First-principles data

Compound  Space group  Theory  Result
ScSb2  Pnma  DFT (r2SCAN)  nearest-neighbour spacing d(Sb–Sb) 2.99 angstrom; shortest Sc–Sb distance 3.03 angstrom
Mn2Al13  P-1  DFT (r2SCAN)  shortest Mn–Al distance 2.44 angstrom; nearest-neighbour spacing d(Al–Al) 2.53 angstrom
ScI2  P6_3mc  r²SCAN+rVV10  shortest Sc–I distance 2.94 angstrom
Rb3NpCl7  Cm  r²SCAN+rVV10  shortest Np–Cl distance 2.65 angstrom; shortest Rb–Cl distance 3.10 angstrom
NbZn13  C2/m  DFT (r2SCAN)  nearest-neighbour spacing d(Zn–Zn) 2.54 angstrom; shortest Nb–Zn distance 2.68 angstrom
LiTcBr6  C2/m  r²SCAN+rVV10  shortest Tc–Br distance 2.47 angstrom; shortest Li–Br distance 2.58 angstrom
InTe  R3m  r²SCAN+rVV10  nearest-neighbour spacing d(In–In) 2.78 angstrom; shortest In–Te distance 2.85 angstrom
NiCo2Mn3(PO4)6  P1  r²SCAN+U  shortest P–O distance 1.48 angstrom; shortest Mn–O distance 1.82 angstrom; shortest Ni–O distance 1.96 angstrom; shortest Co–O distance 2.09 angstrom
YScCr2Si2C  Cm  DFT (r2SCAN)  shortest Cr–C distance 1.89 angstrom; shortest Cr–Si distance 2.41 angstrom; nearest-neighbour spacing d(Si–Si) 2.42 angstrom; shortest Sc–C distance 2.46 angstrom; shortest Y–C distance 2.58 angstrom
C5H10BrN3O  P-1  r²SCAN+rVV10  shortest H–O distance 0.97 angstrom; shortest H–N distance 1.01 angstrom; shortest C–H distance 1.08 angstrom; shortest C–N distance 1.34 angstrom; shortest H–Br distance 2.38 angstrom
C11H11Br2NO5  P-1  r²SCAN+rVV10  shortest H–O distance 0.98 angstrom; shortest C–H distance 1.08 angstrom; shortest C–O distance 1.21 angstrom; shortest C–N distance 1.28 angstrom; nearest-neighbour spacing d(C–C) 1.33 angstrom; shortest O–N distance 1.36 angstrom
SrGe2F11  Ima2  DFT (r2SCAN)  shortest Ge–F distance 1.72 angstrom; shortest Sr–F distance 2.48 angstrom
Ag2Hg3US6  C2/m  r²SCAN+rVV10  shortest Hg–S distance 2.37 angstrom; shortest U–S distance 2.47 angstrom; shortest Ag–S distance 2.55 angstrom
TiV4W2  P1  DFT (r2SCAN)  shortest V–W distance 2.62 angstrom; shortest Ti–V distance 2.63 angstrom; nearest-neighbour spacing d(V–V) 2.63 angstrom
LaScPd2Si2  P-3m1  DFT (r2SCAN)  shortest Pd–Si distance 2.50 angstrom; shortest Sc–Pd distance 2.81 angstrom; shortest La–Si distance 3.26 angstrom
PdAg4Au2  Cmmm  DFT (r2SCAN)  nearest-neighbour spacing d(Au–Au) 2.77 angstrom; nearest-neighbour spacing d(Ag–Ag) 2.83 angstrom; shortest Pd–Ag distance 2.84 angstrom; shortest Ag–Au distance 2.85 angstrom
Ca2GaSn2  P4/mbm  DFT (r2SCAN)  shortest Ga–Sn distance 2.92 angstrom; shortest Ca–Sn distance 3.16 angstrom
Ba2Zn3Ga  Fmmm  DFT (r2SCAN)  shortest Zn–Ga distance 2.53 angstrom; shortest Ba–Zn distance 3.51 angstrom
Ti6MnGa2  P-62m  DFT (r2SCAN)  shortest Ti–Mn distance 2.47 angstrom; shortest Ti–Ga distance 2.75 angstrom
Ni5PdSe12  C2/m  r²SCAN+rVV10  shortest Ni–Se distance 2.37 angstrom; shortest Pd–Se distance 2.49 angstrom
MgPdAgZn  F-43m  DFT (r2SCAN)  shortest Mg–Ag distance 2.72 angstrom; shortest Mg–Pd distance 2.72 angstrom; shortest Pd–Zn distance 2.72 angstrom
CsAcTe4  P4/nbm  r²SCAN+rVV10  nearest-neighbour spacing d(Te–Te) 2.79 angstrom; shortest Ac–Te distance 3.42 angstrom; shortest Cs–Te distance 3.93 angstrom
Ti3Co4Sn  P4/mmm  DFT (r2SCAN)  shortest Ti–Co distance 2.56 angstrom; shortest Co–Sn distance 2.66 angstrom
K2SrPuBr6  P21/c  r²SCAN+U  shortest Pu–Br distance 3.02 angstrom; shortest Sr–Br distance 3.03 angstrom; shortest K–Br distance 3.30 angstrom